Simulation summary

Compound & System & Method & Remark & E$_{VBM}$ − E$_{F}$ [eV] & E$_{CBM}$ − E$_{F}$ [eV] \\
\hline
2H-MoTe$_{2}$ (P63/mmc) substitutionally doped with antimony to 5.4×10²⁰ cm⁻³ (2.08% of the tellurium sites) & ordered uncharged dopants in a bulk layered crystal, r2SCAN+rVV10-optimized lattice of the undoped material, spin-orbit effects ignored & r2SCAN on r2SCAN+rVV10 geometries & not checked against measurements; the sampled k-points may miss some valleys & 0.094 & 0.919 \\